Computed values

Ga4AlSb5 [I-4m2], (100) surface, 6.5 Å film by HISS => CBM depth below vacuum 4.51 eV
Sb3AsS6, Te substituting for S (site 4 of 6) in a sheet, 1 in 18 by LDA => CBM depth below vacuum 4.55 eV
LuSF [R-3m], (11-20) surface, 7.8 Å film by PBEsol => CBM depth below vacuum 3.01 eV
(100) Hg2 Mg1 Se5 Zn2 surface [I-4m2], t_film = 4.2 Å by PBEsol+D3(BJ) => CBM depth below vacuum 3.92 eV
(100) Ga5 N2 P3 surface [Imm2], t_film = 5.4 Å by PBEsol => CBM depth below vacuum 4.59 eV
(100) layered perovskite NaLaTiO4 surface, t_film = 7.5 Å by HSE06 => CBM depth below vacuum 1.19 eV
(10-10) 2H-silver aluminum oxide surface, t_film = 12.5 Å by r²SCAN+SOC => CBM depth below vacuum 3.77 eV
Ga1 I4 Y1 [C2/m], nanosheet, 2 layers thick by LDA => CBM depth below vacuum 4.29 eV
(010) Cs2 Pd1 Sb2 surface [Cmcm], t_film = 22.6 Å by r2SCAN => CBM depth below vacuum 1.39 eV
LaVO4 [I41/a], (001) surface, 11.9 Å film by r2SCAN => CBM depth below vacuum 3.72 eV
Re2SSe3 [P-1], sheet, 1 layer by HSE06+D3 => CBM depth below vacuum 3.84 eV
(11-20) Ba1 O6 Rh1 Ta1 surface [P312], t_film = 7.9 Å by r2SCAN => CBM depth below vacuum 5.66 eV
(010) Ga1 In1 P1 Sb1 surface [Cm], t_film = 8.5 Å by PBEsol+D3 => CBM depth below vacuum 3.81 eV
(001) Al2 Ge2 O7 surface [C2/c], t_film = 13.7 Å by LDA => CBM depth below vacuum 4.72 eV
CdO [P63/mmc], (0001) surface, 11.8 Å film by r2SCAN => CBM depth below vacuum 4.73 eV
HgZnSe2 [I-42d], (110) surface, 6.3 Å film by PBEsol => CBM depth below vacuum 4.28 eV
(010) LiC2HO2 surface [P-1], t_film = 9.4 Å by LDA => CBM depth below vacuum 3.48 eV
Ga5N2P2As [Imm2], (100) surface, 7.3 Å film by GAM => CBM depth below vacuum 4.10 eV
tellurium (Te) [P212121], (010) surface, t_film = 12.7 Å by HSE06 => CBM depth below vacuum 4.13 eV [expt.: Te (hexagonal, P3121): electron affinity 4.44 eV]
(110) H6 Rb3 Rh1 surface [Fm-3m], t_film = 12.2 Å by MS0 => CBM depth below vacuum 1.20 eV
(100) stannite Cu2CdSiTe4 surface [I-42m], t_film = 12.2 Å by PBEsol => CBM depth below vacuum 4.62 eV
(010) Cd1 Mg1 O2 surface [Pmmn], t_film = 6.7 Å by r2SCAN => CBM depth below vacuum 3.27 eV
Li2BaSiTe4 [I-42m], (100) surface, 7.5 Å film by HSEsol => CBM depth below vacuum 3.71 eV
anatase (titania), (110) surface, t_film = 4.0 Å by WC => CBM depth below vacuum 4.15 eV [expt.: TiO2 (anatase, I41/amd): electron affinity 3.9 eV]